First-principles data

PBEsol on rescaled r²SCAN geometries predicts that cleavage along a (111) plane doped with Hf at Ir sites in Ir in Fm3̄m, #225 (1 Hf per 4 primitive in-plane unit cells (planar density 3.91 × 10¹⁴ cm⁻²), electrically neutral cell, fracture plane between layers initially 2.22 Å apart) (remark: the same calculation in r2SCAN missed its lab check) has a change in relaxed ideal work of fracture per Hf atom (energy at the new surface minus that in the bulk, negative if embrittling) of -0.16 eV and a relative change in relaxed work of separation with respect to the pure crystal of -1.9 %.